| formula | symmetry | theory | result |
|---|---|---|---|
| KGe2N3 | Cmc21 | r2SCAN | hole mass along the a-axis 0.70 m_e; b-axis hole effective mass 2.8 m_e; hole effective mass along c 5.0 m_e |
| RbMgTiF6 | Imma | r2SCAN+U | b-axis hole effective mass 14 m_e |
| hexagonal AuCsCl2 | P6_3/mmc, hexagonal | r2SCAN+rVV10 | in-plane (ab) hole effective mass 9.3 m_e; hole effective mass along c 1.2 m_e |
| hexagonal Ga2CaP2 | P6_3/mmc, hexagonal | r2SCAN | in-plane (ab) hole effective mass 0.40 m_e; hole effective mass along c 0.097 m_e |
| triclinic PtC10N2H8Cl4 | P-1, triclinic | r2SCAN+rVV10 | hole effective mass at 3° from the b axis 24 m_e |
| orthorhombic Cd3HgSe4 | Pmn2_1, orthorhombic | r2SCAN+rVV10 | hole mass along the a-axis 0.92 m_e; b-axis hole effective mass 0.94 m_e; hole effective mass along c 1.3 m_e |
| monoclinic LaSb3S6 | P2_1/m, monoclinic | r2SCAN+rVV10 | b-axis hole effective mass 0.95 m_e; hole effective mass along [101] 1.3 m_e; hole effective mass along [10−1] 2.8 m_e |
| monoclinic NpSc2Rb3Te6 | C2/m, monoclinic | r2SCAN+rVV10 | b-axis hole effective mass 0.76 m_e; hole mass along the a-axis 0.95 m_e; effective hole mass along the ab-plane normal 8.4 m_e |
| Sr4GeTeI2 | P2/m | r2SCAN+rVV10 | b-axis hole effective mass 0.29 m_e; m*h (4° off [101]) 5.4 m_e; m*h (4° off [10−1]) 29 m_e |
| trigonal ScPbAgF6 | P-31c, trigonal | r2SCAN | in-plane (ab) hole effective mass 24 m_e; hole effective mass along c 18 m_e |
| Cu6Zn3As4S12 | P1 | r2SCAN | m*h (5° off [111]) 0.45 m_e; m*h (3° off [1−10]) 1.1 m_e; m*h (7° off [11−1]) 1.8 m_e |
| Fe3O5B ludwigite | Pbam, orthorhombic | r2SCAN+U | hole effective mass along c 15 m_e |